DFT results

Formula; System; Functional; Remark; Binding energy of the two layers [J/m²]
S₂W; sheet, 180°-twisted bilayer, S-on-S stacking; PET-OMAD-S+D3(BJ) (machine-learned potential); -; 0.621
GaSSbSe₂; sheet, bilayer, parallel stacking, Se over Se; LDA; -; 0.238
ordered In₀.₅Ga₀.₅S; sheet, bilayer, 0° twist, S at the hollow site; PET-OMAD-S+D3(BJ) (machine-learned potential); -; 0.442
WSSe; sheet, two layers, parallel, S over W; SevenNet-0+D3(BJ) (machine-learned potential); -; 0.552
BiScSe₂Te; sheet, 180°-twisted bilayer, Te-on-Bi stacking; LDA; -; 0.290
SSeSn; sheet, 180°-twisted bilayer, S-on-Se stacking; PBE+D3(BJ); -; 0.192
CdCl₂; sheet, 180°-twisted bilayer, Cl-on-Cd stacking; PBE+D3(BJ); -; 0.181
PtO2; sheet, two layers, parallel, O over O; PBE+D3(BJ); -; 0.265
InSe; sheet, bilayer, 0° twist, Se at the hollow site; PBE+D3(BJ); -; 0.295
InTe; sheet, bilayer, 0° twist, Te at the hollow site; optB86b-vdW; doubtful: it includes the strain energy of another functional's geometry; 0.284
BiS₄SbSn; sheet, bilayer, parallel stacking, S over S; LDA; -; 0.120
Sb₂Se₂Te; sheet, bilayer, parallel stacking, Se over Se; PBE+D3(BJ); -; 0.432
BiSbSe₃; sheet, 2L, θ = 0°, Se aligned over a deeper Se atom; PET-OMat-S+D3(BJ) (machine-learned potential); -; 0.365
GaS₃Sc; sheet, bilayer, 180° twist, S above subsurface S; PET-OMat-S+D3(BJ) (machine-learned potential); -; 0.453
ordered In₀.₅Ga₀.₅O; sheet, bilayer, parallel stacking, O over O; optB88-vdW; -; 0.300
Se₂Ti; sheet, 180°-twisted bilayer, Se-on-Se stacking; PBE+D3(BJ); -; 0.342